TiSnS2Te2 (P3m1, no. 156)
functional: r2SCAN+D3(BJ)
heat of formation: -0.70 eV atom⁻¹

Ta2PdAu3 (P4mm, no. 99)
functional: DFT-HSE06
heat of formation: -0.15 eV atom⁻¹